Compound & System & Functional & Remark & Result \\
\hline
OH/Ti$_5$Si$_3$(0001), Si/Ti-terminated surface & simulation cell of 1.44 nm² in the surface plane & rev-vdW-DF2 & not checked against measurements; the program warned about an electronic state & mean formation energy per adsorbate (0.7 per nm², against H2O(g) and H2(g)) -2.38 eV; mean formation energy per adsorbate (2.8 per nm², against H2O(g) and H2(g)) -2.06 eV \\
adlayer of SiH on the Si termination of Mo$_3$Si(110) & simulation cell of 1.35 nm² in the surface plane & RPBE//rev-vdW-DF2 & not checked against measurements; at best metastable in rev-vdW-DF2 & mean formation energy per adsorbate (14.8 per nm², against SiH4(g) and H2(g)) 0.23 eV \\
C$_2$H$_5$/IrAl(110), Al/Ir-terminated surface & simulation cell of 1.02 nm² in the surface plane & rev-vdW-DF2 & not checked against measurements & mean formation energy per adsorbate (1.0 per nm², against CH4(g) and H2(g)) 1.03 eV; mean formation energy per adsorbate (2.0 per nm², against CH4(g) and H2(g)) 1.00 eV; mean formation energy per adsorbate (2.9 per nm², against CH4(g) and H2(g)) 0.99 eV; mean formation energy per adsorbate (3.9 per nm², against CH4(g) and H2(g)) 1.00 eV; mean formation energy per adsorbate (4.9 per nm², against CH4(g) and H2(g)) 1.01 eV; mean formation energy per adsorbate (5.9 per nm², against CH4(g) and H2(g)) 1.04 eV \\
an adlayer of (CH3)3CN on Mo(110) & 1.75 nm² cell & rev-vdW-DF2 & not checked against measurements & mean formation energy per adsorbate (0.6 per nm², against CH4(g), NH3(g) and H2(g)) 0.67 eV; mean formation energy per adsorbate (1.1 per nm², against CH4(g), NH3(g) and H2(g)) 0.64 eV; mean formation energy per adsorbate (1.7 per nm², against CH4(g), NH3(g) and H2(g)) 0.63 eV; mean formation energy per adsorbate (2.3 per nm², against CH4(g), NH3(g) and H2(g)) 0.61 eV; mean formation energy per adsorbate (2.9 per nm², against CH4(g), NH3(g) and H2(g)) 0.76 eV; mean formation energy per adsorbate (3.4 per nm², against CH4(g), NH3(g) and H2(g)) 0.96 eV \\
Si-terminated IrSi(011) bearing a N(CH$_3$)$_2$ adlayer (axes b < a < c) & simulation cell of 1.57 nm² in the surface plane & rev-vdW-DF2 & not checked against measurements & mean formation energy per adsorbate (4.4 per nm², against CH4(g), NH3(g) and H2(g)) 0.84 eV; mean formation energy per adsorbate (5.1 per nm², against CH4(g), NH3(g) and H2(g)) 0.92 eV \\
an adlayer of atomic N on Al-terminated Al3Ti(110) & 1.4 nm² cell & optB88-vdW//rev-vdW-DF2 & not checked against measurements; the surface itself rearranges; lies above a mixture of thinner and denser layers in rev-vdW-DF2; may be far too high, as forms that rebuild the surface were set aside & mean formation energy per adsorbate (10.7 per nm², against N2(g)) -1.73 eV; mean formation energy per adsorbate (13.6 per nm², against N2(g)) -1.68 eV \\
layer of adsorbed methylcyclopentadienyl on Rh(111) & simulation cell of 1.01 nm² in the surface plane & rev-vdW-DF2 & not checked against measurements; a forced packing, past saturation & mean formation energy per adsorbate (4.0 per nm², against CH4(g) and H2(g)) 5.34 eV \\
CH$_3$C overlayer on ZrSi$_2$(021) (Si termination, c < a < b) & simulation cell of 0.92 nm² in the surface plane & r2SCAN+rVV10//rev-vdW-DF2 & not checked against measurements; lies above a mixture of thinner and denser layers in rev-vdW-DF2 & mean formation energy per adsorbate (7.6 per nm², against CH4(g) and H2(g)) 2.34 eV \\
Si-terminated PtSi(011) bearing a NH$_2$ adlayer (axes b < a < c) & simulation cell of 1.58 nm² in the surface plane & optB88-vdW//rev-vdW-DF2 & not checked against measurements; lies above a mixture of thinner and denser layers in rev-vdW-DF2 & mean formation energy per adsorbate (5.7 per nm², against NH3(g) and H2(g)) -1.06 eV; mean formation energy per adsorbate (6.3 per nm², against NH3(g) and H2(g)) -0.96 eV \\
atomic Cu adlayer on copper (111) & simulation cell of 0.9 nm² in the surface plane & r2SCAN+rVV10//rev-vdW-DF2 & not checked against measurements; lies above a mixture of thinner and denser layers in rev-vdW-DF2 & mean formation energy per adsorbate (4.4 per nm², against Cu(s)) 0.59 eV; mean formation energy per adsorbate (6.7 per nm², against Cu(s)) 0.48 eV; mean formation energy per adsorbate (8.9 per nm², against Cu(s)) 0.35 eV; mean formation energy per adsorbate (11.1 per nm², against Cu(s)) 0.28 eV; mean formation energy per adsorbate (13.3 per nm², against Cu(s)) 0.18 eV; mean formation energy per adsorbate (15.5 per nm², against Cu(s)) 0.11 eV \\
Si-terminated C54-TiSi$_2$(111) with an adlayer of O atoms & simulation cell of 1.36 nm² in the surface plane & RPBE//rev-vdW-DF2 & not checked against measurements; the surface itself rearranges; at best metastable in rev-vdW-DF2; may be far too high, as forms that rebuild the surface were set aside & mean formation energy per adsorbate (18.4 per nm², against O2(g)) -3.07 eV \\
CH$_3$CH(CH$_3$)O/TiN(100), N/Ti-terminated surface & simulation cell of 1.07 nm² in the surface plane & r2SCAN+rVV10//rev-vdW-DF2 & not checked against measurements; the surface itself rearranges; at best metastable in rev-vdW-DF2; a forced packing, past saturation & mean formation energy per adsorbate (8.4 per nm², against CH4(g), H2O(g) and H2(g)) 3.67 eV \\
CN-covered Si-terminated tetragonal MoSi$_2$(112) & simulation cell of 1.24 nm² in the surface plane & rev-vdW-DF2 & not checked against measurements; the surface itself rearranges; lies above a mixture of thinner and denser layers in rev-vdW-DF2; may be far too high, as forms that rebuild the surface were set aside & mean formation energy per adsorbate (12.9 per nm², against CH4(g), NH3(g) and H2(g)) 2.87 eV \\
CH$_2$CHCH$_2$/CoSi(100), Co/Si-terminated surface & simulation cell of 1.17 nm² in the surface plane & RPBE//rev-vdW-DF2 & not checked against measurements; lies above a mixture of thinner and denser layers in rev-vdW-DF2 & mean formation energy per adsorbate (6.0 per nm², against CH4(g) and H2(g)) 4.06 eV \\
adlayer of Cp on Si-terminated MnP-type RhSi(011) (axes b < a < c) & simulation cell of 1.58 nm² in the surface plane & rev-vdW-DF2 & not checked against measurements & mean formation energy per adsorbate (5.1 per nm², against CH4(g) and H2(g)) 5.53 eV \\
adlayer of CH$_3$O on the Si termination of NiSi$_2$(111) & simulation cell of 1.15 nm² in the surface plane & RPBE//rev-vdW-DF2 & not checked against measurements; the surface itself rearranges; at best metastable in rev-vdW-DF2; may be far too high, as forms that rebuild the surface were set aside & mean formation energy per adsorbate (12.2 per nm², against CH4(g), H2O(g) and H2(g)) 1.77 eV \\